Within r2SCAN, a Zn atom (bonded to 5 O; 2.74 Å from the defect) at interstitial H (charge +1; as a hydroxyl; nearest metals Ga at 2.3 Å, Zn at 2.5 Å, Zn at 2.5 Å, In at 2.6 Å and Zn at 2.7 Å) in amorphous InGaZnO4 (remark: such values missed their lab check; a learned potential made the glass) is found to have a ⁶⁷Zn quadrupole coupling C_Q (eQV_zz/h) of -15.1 MHz and an asymmetry parameter of the nuclear quadrupole interaction of 0.54.